Calculated properties

In7GaSe4S4 (P3m1) / r2SCAN+D3(BJ) / reciprocal of the direction-averaged inverse hole effective mass: 0.333 mₑ
rhombohedral COS (R3m), at 1.5 gigapascals / rVV10 / reciprocal of the direction-averaged inverse hole effective mass: 2.905 mₑ